TaF5(a) → TaF4(a) + F(a) on Al-terminated Al3Ta(110) predosed to a coverage of 2.9 I atoms/nm² (lateral cell area: 1.4 nm²) was studied in r²SCAN+rVV10//rev-vdW-DF2 (remark: the same calculation in rev-vdW-DF2 missed its lab check on clean surfaces' barriers), where its activation energy of the reverse reaction from the separately adsorbed products equals 0.13 eV, its transition-state level on the energy profile, with the gas-phase reactant as zero equals -2.34 eV and its transition-state destabilisation relative to the clean surface, both energies referenced to the gas (positive = less stable) equals 0.08 eV.
SiH3CH3* → CH3* + SiH3* on Cp-precovered (1.9 nm⁻²) Co/Si-terminated CoSi(100) (lateral cell area: 1.56 nm²) was studied in r²SCAN+rVV10//rev-vdW-DF2 (remark: the same calculation in rev-vdW-DF2 missed its lab check on clean surfaces' barriers; the slab's lower magnetic state isn't used), where its activation energy of the reverse reaction from the separately adsorbed products equals 1.33 eV and its transition-state level on the energy profile, with the gas-phase reactant as zero equals -0.29 eV.
Within RPBE//rev-vdW-DF2, the bond-breaking step HCOOH* → HCO* + OH* on Ru(0001) with a pre-adsorbed (Cp) layer of 1.3 nm⁻² (lateral cell area: 1.59 nm²) (remark: an adsorbed state may be short-lived) is found to have an activation energy of the reverse reaction from the separately adsorbed products of 0.73 eV.
Within RPBE//rev-vdW-DF2, the reaction SiH3CH3* → CH3* + SiH3* on Ni/Si-terminated NiSi(111) precovered with 5.2 CH3 per nm² (lateral cell area: 1.16 nm²) (remark: the barrier may be too high, as the path starts above the reactants' lowest state; the layer rearranges into a higher form than its reference, and a lower one may exist) is found to have an activation energy of the reverse reaction from the separately adsorbed products of 1.24 eV and a transition-state level on the energy profile, with the gas-phase reactant as zero of 2.60 eV.
Within r²SCAN+rVV10//rev-vdW-DF2, the reaction SiH4* → SiH3* + H* on Si-terminated Mo3Si(110) precovered with 6.7 I per nm² (1.35 nm² cell) (remark: the same calculation in rev-vdW-DF2 missed its lab check on clean surfaces' barriers; the layer rearranges into a higher form than its reference, and a lower one may exist) is found to have an activation energy of the reverse reaction from the separately adsorbed products of 0.52 eV and a transition-state level on the energy profile, with the gas-phase reactant as zero of 0.66 eV.